Crystal	Symmetry	Method	Calculated band gap [eV]
P2TiW	P-3m1	r2SCAN	0.0